Simulation summary

According to LAK, Sn2Te3 (No. 1) (biaxially strained by +0.5% in the (001) plane) has a calculated minimum direct energy gap of 0.864 eV.
At the B3LYP level, KSrGeO3F (No. 187) shows a calculated minimum direct energy gap of 4.666 eV.
According to r2SCAN, ZnO (No. 156) ((0001) biaxial strain, ε_∥ = +3.6%, ε_⊥ = 0) has a calculated minimum direct energy gap of 1.097 eV. When unstrained ZnO (hexagonal, P63mc) is measured, the band gap is 3.35 eV.
At the GW (G0W0@HSE06) level, Mg5BeNiSe8 (No. 71) shows a calculated minimum direct energy gap of 1.797 eV.
According to HSE06, La4SnPbO10 (No. 10) (+3% uniaxial strain parallel to [010]) has a calculated minimum direct energy gap of 2.652 eV, a harmonic average of the effective mass of holes over crystal directions of 1.779 mₑ, an energy difference ΔE with respect to the unstrained lattice of 8.822 meV atom⁻¹ and a longitudinal stress in uniaxial tension (+) or compression (−) of 6.787 GPa.
At the HSE06+D3(BJ) level, C7H8O2Te (No. 2) shows a calculated minimum direct energy gap of 2.890 eV.
At the GLLB-SC level, ordered Ca0.5Sr0.5TiO3 (No. 121) (4 GPa) shows a calculated minimum direct energy gap of 4.333 eV.
At the DD-RSH-CAM level, Mg3Nb2O8 (No. 12) shows a calculated minimum direct energy gap of 7.755 eV and a median optical transition energy E_med of 11.81 eV.
According to HSE06, KAuCdS2 (No. 13) (+0.5% uniaxial strain parallel to [100]) has a calculated minimum direct energy gap of 3.467 eV, a harmonic average of the effective mass of holes over crystal directions of 0.918 mₑ, an energy difference ΔE with respect to the unstrained lattice of 0.027 meV atom⁻¹ and a longitudinal stress in uniaxial tension (+) or compression (−) of 0.109 GPa.
At the M06-2X level, Ag3BiO4 (No. 121) shows a calculated minimum direct energy gap of 2.805 eV.
According to TASK, AsCl5 (No. 12) (0.5 GPa) has a calculated minimum direct energy gap of 1.935 eV.
At the HSE06 level, Ba2ZrO2Se2 (No. 139) (in the unit cell of Sr2ZrO2Se2) shows a calculated minimum direct energy gap of 2.360 eV, a polycrystalline shear modulus in the Voigt-Reuss-Hill approximation of 52.17 GPa, an E_Hill of 134.0 GPa, an elastic stiffness c11 of 228.8 GPa, an elastic stiffness c12 of 121.9 GPa and an elastic stiffness c13 of 37.46 GPa.
At the HISS level, SiH3BrClF (Pnma) shows a calculated minimum direct energy gap of 4.493 eV.
At the DD-RSH-CAM level, H8NC3Cl (No. 14) (ε = +2.4% along [010], all other strain components zero) shows a calculated minimum direct energy gap of 9.467 eV.
At the HSE06+D3(BJ) level, C18H14O2S2 (No. 2) shows a calculated minimum direct energy gap of 1.636 eV.
According to mBJ, ScHI2 (R3m) has a calculated minimum direct energy gap of 2.785 eV.
At the evGW@r2SCAN level, Ag2CO3 (No. 11) (ε = +2% along [001], all other strain components zero) shows a calculated minimum direct energy gap of 3.692 eV.
At the HSE06+D3(BJ) level, C4S6 (No. 14) shows a calculated minimum direct energy gap of 2.361 eV and a harmonic average of the effective mass of holes over crystal directions of 1.840 mₑ.
According to TASK, C24H20O4 (No. 14) (4 GPa) has a calculated minimum direct energy gap of 0.315 eV.
According to LDA, KTlAu2I4 (No. 23) (biaxially strained by -3.6% in the (010) plane) has a calculated minimum direct energy gap of 2.528 eV.
According to SCAN, In5AlAs6 (No. 156) has a calculated minimum direct energy gap of 0.156 eV.
At the HSE06 level, C4H4As8 (No. 14) (12 GPa) (remark: doubtful: the k-points may have missed a band edge, or a crossing of bands) shows a calculated minimum direct energy gap of 0.278 eV.
At the HSE06 level, NbRuFeIn (F-43m) (+3% biaxial strain in the (001) plane) (remark: doubtful) shows a calculated minimum direct energy gap of 1.187 eV.
At the PBEsol level, Ca2Nb2O7 (No. 12) (biaxially strained by -1% in the (001) plane) shows a calculated minimum direct energy gap of 4.126 eV.